First-principles data

## orthorhombic SnCdAg₂Se₂S₂ (#42), Sb atom occupying a Sn lattice site
r2SCAN+rVV10 with HSE06 band edges results
(0/+1) CTL above the VBM: 0.66 eV
(0/+1) CTL below the CBM: 0.25 eV

## tetragonal Zn₂SeS (#115), Se antisite on the Zn site
r2SCAN with HSE06 band edges results
(+1/+2) CTL above the VBM: 0.18 eV
(+1/+2) CTL below the CBM: 2.58 eV
(0/+1) CTL above the VBM: 0.62 eV
(0/+1) CTL below the CBM: 2.14 eV
(-1/0) CTL above the VBM: 2.01 eV
(-1/0) CTL below the CBM: 0.75 eV

## monoclinic C₆H₄CsNO₃ (#14), Cl atom occupying an O lattice site, site 4e at 0.14 0.49 0.16
DD-RSH-CAM results
(0/+1) CTL above the VBM: 2.86 eV
(0/+1) CTL below the CBM: 2.71 eV
(-1/0) CTL above the VBM: 4.89 eV
(-1/0) CTL below the CBM: 0.69 eV

## c-In₂O₃, complex formed by a C atom occupying an O lattice site and a F atom occupying an O lattice site
HSE06 results
remark: the host may rearrange around C_O–F_O(+5); C_O–F_O(+5) may not be converged
(+3/+5) CTL above the VBM: 1.80 eV
(+3/+5) CTL below the CBM: 0.80 eV

## larnite (Ca₂SiO₄), F atom occupying an O lattice site, site 4e at 0.28 0.51 0.06
HSE06 results
(-1/+1) CTL above the VBM: 5.31 eV
(-1/+1) CTL below the CBM: 1.34 eV

## monoclinic C₉H₇NO₄Zn (#15), S atom occupying an O lattice site, site 8f at 0.21 0.01 0.3
r2SCAN+rVV10 with HSE06 band edges results
(0/+1) CTL above the VBM: 0.92 eV
(0/+1) CTL below the CBM: 3.78 eV

## 4H-SiC, complex formed by a P atom occupying a C lattice site and a vanadium atom occupying a Si lattice site
HSE06 results
remark: at or just beyond a band edge in HSE06
(-1/0) CTL above the VBM: 3.23 eV
(-1/0) CTL below the CBM: -0.09 eV

## tetragonal VAlO₄ (#82), vanadium antisite on the Al site
HSE06 results
(+1/+2) CTL above the VBM: 1.30 eV
(+1/+2) CTL below the CBM: 3.72 eV
(0/+1) CTL above the VBM: 2.67 eV
(0/+1) CTL below the CBM: 2.34 eV